Computed values

1. L10 NiFe in P4/mmm, (101) surface, 6.1 Å film: DFT (PBE) density of states N(E) averaged over approximately EF ± 0.2 eV 0.875 states/eV per atom, spin polarisation in the vicinity of the Fermi level -65.34 %, maximum local spin moment 2.853 μ_B
2. ZrTiO4 in Pmn21, (100) surface, 5.8 Å film: DFT (PBEsol) valence band maximum below the vacuum level 7.55 eV
3. Ga2ScN3 in P63mc: DFT (PBE) a-axis lattice constant 3.317 Å, c lattice constant 16.02 Å
4. Ga2CS in R3m, Zn substituting for Ga (3-fold site), 1 in 14: DFT (PBEsol) (remark: doubtful) a-axis lattice constant 3.466 Å, mean dopant-site bond length (CN = 3) 2.070 Å
5. LuVAs2Cl2 in Pm, two-dimensional (2D) nanosheet, 2 layers: r2SCAN+rVV10 (remark: doubtful) valence band maximum below the vacuum level 5.73 eV
6. In3Al2GaP3As3 in Cm: DFT (PBEsol) softest optical mode frequency at q = 0 (negative if unstable) 56.97 cm^-1
7. α-cristobalite gallium phosphate, (110) surface, 4.8 Å film: DFT-LDA ⟨dNN⟩ 1.588 Å, height difference between the highest and lowest nuclei in the film 2.439 Å, minimum distance between any two atoms 1.532 Å
8. tetragonal lanthanum dicarbide in I4/mmm, sulfur substitutional on carbon (SC), 1 in 16: SevenNet-0 (machine-learned potential) substitution energy -1.12 eV
9. Sb4SSe3I4 in Pm, neutral antimony vacancy (VSb) (site 2 of 4), 24-atom cell, from the pure elements: vdW-DF-cx (remark: doubtful: it includes the strain energy of another functional's geometry) formation enthalpy 2.72 eV
10. C54 titanium digermanide in Fddd, (010) surface, 13.0 Å film: DFT (PBE) γ_surf 1.27 J/m²
11. NiCo2Si6 in Immm: DFT (PBE) density of states N(E) averaged over approximately EF ± 0.4 eV 0.231 states/eV per atom
12. V2CN in P4/mmm: DFT-LDA calculated electronic band gap 0.00 eV